Calculations on an In-on-Ga substitution in intermetallic LaAuGa2 (R-3m, #166) (1/16 substitution) with r²SCAN yield a lattice constant a of 4.373 Å, a lattice constant c of 16.29 Å, a mean distance from the doped site to its 10 nearest neighbours of 3.069 Å and a change in volume per atom of 1.199 %.

With vdW-DF3-opt1, we obtain for an intermetallic W7Ag(010) slab (Cmmm, #65) (film thickness 4.4 Å) (remark: doubtful: it includes the strain energy of another functional's geometry) a surface energy of 2.91 J/m².